DFT results

Compound; Symmetry; Case; Functional; Remark; Result
orthorhombic ordered Zr1.5Hf1.5N4; Imm2; neutral Hf vacancy (V(Hf)) (6-fold site), relative to the pure elements, supercell of 28 atoms; MACE-MPA-0+D3(BJ) (machine-learned potential); -; formation energy 10.08 eV
rock-salt lithium bromide; Fm-3m; neutral Li vacancy (V(Li)), 54-atom simulation cell, Br-rich chemical potentials; PBEsol; doubtful: it includes the strain energy of another functional's geometry; formation energy 0.77 eV
Ti3Pd5; P4/mmm; (110) surface, 7.0 Å film; PBE; -; surface energy 1.48 J/m2
β-silicon nitride; -; substitutional C on the N site (C(N)) (site 1 of 2), substituted fraction x = 1/16; r2SCAN; -; substitution energy 3.60 eV
monoclinic LaYSc2O6; Cm; (010) surface plane, film thickness 3.5 Å; PBEsol; -; ionization potential 5.24 eV
tetragonal ordered HfSn0.5Si0.5O4; I-4m2; substitutional Ta on the Hf site (Ta(Hf)) (4-fold site), substituted fraction x = 1/4; PBEsol; -; "computed widest gap near the Fermi level 3.165 eV; computed gap between filled and empty levels 0.000 eV"
monoclinic ordered Cd0.25Hg0.25Mg0.375Zn0.125Se; Cm; -; PET-MAD-S 1.6 (machine-learned potential); -; formation energy -0.90 eV/atom
tetragonal ordered Ta0.5Nb0.5PO5; P4mm; -; PBE; -; electron effective mass 1.63 m_e
monoclinic Hf2ZrSSe5; Cm; -; PET-OMAD-S+D3(BJ) (machine-learned potential); -; volume 22.2 Å³/atom
tetragonal ordered HfGe0.5Si0.5O4; I-4; -; LAK; doubtful; hole mass (harmonic mean over directions) 1.553 m_e
monoclinic ordered BiSbSe0.5S0.5Te2; Cm; 2D slab, layer count 3; PBE0@PBE; -; computed smallest direct gap 0.782 eV
rhombohedral ordered InTe0.5Se0.5; R3m; 2D slab, layer count 2; PBE+D3(BJ); -; "mean distance to the nearest neighbour 2.755 Å; height between the outermost atoms 13.84 Å; mean spacing of the layers 8.231 Å"
trigonal SrMg2FeH8; P-3m1; (10-10) surface plane, film thickness 7.8 Å; PBEsol; doubtful; ionization potential 3.83 eV
trigonal SnSi5C6; P3m1; neutral Si vacancy (V(Si)) (site 2 of 5), supercell of 36 atoms; PBE; -; "mean outward shift of the defect site's first shell of neighbours 0.352 Å; largest shift of a host atom 0.406 Å"
Ga3Al2P2As3; R3m; (11-20) surface, 6.0 Å film; PBE; -; ionization potential 5.27 eV
high-temperature clinoenstatite (magnesium metasilicate); C2/c; (001) surface plane, film thickness 5.0 Å; PBEsol+D3(BJ); doubtful: it includes the strain energy of another functional's geometry; surface energy 1.43 J/m2